{"formula": "CuPt-ordered GaInP2", "sg": "R3m, No. 160", "xc": "PBEsol", "mean atomic volume [Å³/atom]": 23}